formula & symmetry & theory & result \\
\hline
GaAlAsP & R3m & DFT-r2SCAN & elastic constant C$_{11}$ 156 GPa; elastic constant C$_{12}$ 47.3 GPa; elastic constant C$_{13}$ 38.1 GPa; elastic constant C$_{33}$ 167 GPa; elastic constant C$_{44}$ 44.2 GPa; elastic constant C$_{14}$ -13.6 GPa \\
monoclinic trizinc tellurate & C2/c & DFT-r2SCAN & elastic constant C$_{11}$ 220 GPa; elastic constant C$_{12}$ 103 GPa; elastic constant C$_{13}$ 104 GPa; elastic constant C$_{22}$ 261 GPa; elastic constant C$_{23}$ 114 GPa; elastic constant C$_{33}$ 253 GPa \\